Compound; Functional; Result; expt.
tetragonal silver thiogallate; revTPSS; "a-axis lattice constant 5.779 Å; cell length c 10.387 Å"; a = 5.753, c = 10.28 Å (chalcopyrite)
cohenite (iron carbide); HSE06+D3; "a-axis lattice constant 5.230 Å; unit cell dimension b 6.392 Å; cell length c 4.699 Å"; a = 5.09 Å (oP16, on the paper's own axes)